{"formula": "Pb3ZrTi2O9", "sg": "Pmm2, orthorhombic", "case": "+3% (010) biaxial strain", "xc": "GLLB-SC", "directionally averaged hole effective mass (harmonic mean) [m₀]": 0.681}